With SOGGA, we obtain for Sc3IrCuNiAl3 (P-62m) (on the lattice of Y3IrCuNiAl3) a density of states within about 0.4 eV of the Fermi level of 0.833 states/eV per atom.
Calculations on rhombohedral SrFeBi<sub>2</sub>O<sub>6</sub> (#146) ([0001] axis strained uniaxially by +1%) with r2SCAN yield a lattice constant a of 5.761 Å, a lattice constant c of 15.36 Å, a density of 7.416 g/cm³, a mean distance to the nearest neighbour of 2.142 Å, a shortest distance from Bi to its first shell of neighbours of 2.215 Å and a longest distance from Bi to its first shell of neighbours of 2.414 Å.
Calculations on tetragonal FeCo<sub>2</sub>Ga<sub>3</sub> (#123) with r2SCAN (remark: doubtful: it relaxed to a cell whose proportions differ from the given one's by over 8%) yield a net magnetic moment of 0.34 μB per atom.
Calculations on Y6As2SbBi3 (C2/m) (-4.5% uniaxial strain along [100], other dimensions held) with PET-MAD-S 1.6 (machine-learned potential) yield an energy relative to the unstrained cell of 28.47 meV/atom and a uniaxial stress, positive in tension of -7.690 GPa.
With HSE06, we obtain for monoclinic La<sub>3</sub>AsS<sub>3</sub> (#11) a computed smallest direct gap of 0.805 eV and a hole mass (harmonic mean over directions) of 0.689 m_e.
With PBEsol, we obtain for orthorhombic TiCo<sub>2</sub>Zn<sub>3</sub> (#65) a density of states within about 0.2 eV of the Fermi level of 0.801 states/eV per atom, a spin polarisation near the Fermi level of -32.48 % and a largest spin moment on one atom of 0.775 μB.
With PBEsol, we obtain for triclinic Ag<sub>3</sub>AuCd<sub>2</sub>O<sub>8</sub> (#2) (remark: doubtful: two programs disagree under PBEsol) a formation energy of -0.41 eV per atom.
With rev-vdW-DF2, we obtain for KHSe (P21/m) (remark: doubtful: it relaxed to a cell whose proportions differ from the given one's by over 8%) a computed smallest direct gap of 2.591 eV.
With HSE06, we obtain for tetragonal Fe<sub>2</sub>PtCoNi<sub>4</sub> (#123) a density of states within about 0.2 eV of the Fermi level of 0.232 states/eV per atom, a spin polarisation near the Fermi level of -33.84 % and a largest spin moment on one atom of 3.530 μB.
Calculations on hexagonal Ni<sub>6</sub>ZnGe (#187) with v2-sregTM yield a density of states within about 0.2 eV of the Fermi level of 0.906 states/eV per atom, a spin polarisation near the Fermi level of -59.09 % and a largest spin moment on one atom of 0.269 μB.
Calculations on trigonal Ga<sub>2</sub>Al<sub>2</sub>NP<sub>3</sub> (#156) ([0001] axis strained uniaxially by -1.5%) with GFN1-xTB (tight binding) yield an energy relative to the unstrained cell of 1.724 meV/atom and a uniaxial stress, positive in tension of -1.855 GPa.
Calculations on cubic NbRu<sub>2</sub>Zn (#225) with MACE-MPA-0 (machine-learned potential) yield a volume of 15.1 Å³ per atom.